With DD-r2SCAN, we obtain for a complex of C on the Si site and Ti on the Si site in beta-Si3N4 (total magnetic moment 1 μB for q = -1 and 0 μB for q = -2, metastable configuration at q = -2) (remark: it has rearranged away from the named sites; a lower electronic state was found; such values missed their lab check) a lattice relaxation energy in charge state -1, starting from the relaxed structure of charge state -2 of 2.07 eV and a lattice relaxation energy in charge state -2, starting from the relaxed structure of charge state -1 of 1.70 eV.

Calculations on Zr on Si's site next to interstitial O in α-quartz SiO2 [P3221] (net spin 0 μB at charge 0 and 1 μB at charge -1) with HISS (remark: a lower electronic state was found; such values missed their lab check) yield a lattice relaxation energy in charge state 0, starting from the relaxed structure of charge state -1 of 3.28 eV and a lattice relaxation energy in charge state -1, starting from the relaxed structure of charge state 0 of 5.27 eV.

Calculations on a W interstitial defect in m-HfO2 (net magnetization 0 μB (q = +2), 1 μB (q = +1)) with DD-r2SCAN (remark: a lower electronic state was found; such values missed their lab check) yield a lattice relaxation energy in charge state +2, starting from the relaxed structure of charge state +1 of 1.27 eV, a Huang–Rhys factor in charge state +2, starting from the geometry of charge state +1 of 49, an effective mode energy in charge state +2, one-dimensional +2/+1 configuration coordinate of 22 meV, a lattice relaxation energy in charge state +1, starting from the relaxed structure of charge state +2 of 1.49 eV, a Huang–Rhys factor in charge state +1, starting from the geometry of charge state +2 of 69 and an effective mode energy in charge state +1, one-dimensional +2/+1 configuration coordinate of 18 meV.

With r2SCAN, we obtain for Ge on Si's site next to interstitial Si in diamond cubic Si [Fd-3m] (net spin 0 μB at charge +2 and 1 μB at charge +1) (remark: one charge is never the lowest (negative U); from an extrapolated curve; such values missed their lab check) a lattice relaxation energy in charge state +1, starting from the relaxed structure of charge state +2 of 0.17 eV and a Huang–Rhys factor in charge state +1, starting from the geometry of charge state +2 of 9.6.

With r2SCAN, we obtain for a Mo interstitial defect in alpha-Al2O3 (net magnetization 2 μB (q = +4), 3 μB (q = +3)) (remark: the same atoms are lower as another defect; an unsure charge correction; such values missed their lab check) a lattice relaxation energy in charge state +4, starting from the relaxed structure of charge state +3 of 1.05 eV, a Huang–Rhys factor in charge state +4, starting from the geometry of charge state +3 of 12, an effective mode energy in charge state +4, one-dimensional +4/+3 configuration coordinate of 80 meV, a lattice relaxation energy in charge state +3, starting from the relaxed structure of charge state +4 of 1.10 eV, a Huang–Rhys factor in charge state +3, starting from the geometry of charge state +4 of 12 and an effective mode energy in charge state +3, one-dimensional +4/+3 configuration coordinate of 81 meV.